Simulation summary

Formula & Symmetry & System & Functional & Remark & Surface energy [J/m²] \\
\hline
InBi(101) & #129 & 10.4 Å thick & vdW-DF3-opt1 & doubtful: it includes the strain energy of another functional's geometry & 0.46 \\
Ba2SeTe & R-3m & (11-20) surface, 4.8 Å film & PBEsol & - & 0.48 \\
Hf4NiSn & P4/mcc & (101) surface, 8.4 Å film & optB86b-vdW & doubtful: it includes the strain energy of another functional's geometry & 1.81 \\
SrPd$_{2}$P$_{4}$(100) & #139 & 6.9 Å thick & HISS & doubtful: it includes the strain energy of another functional's geometry & 0.52 \\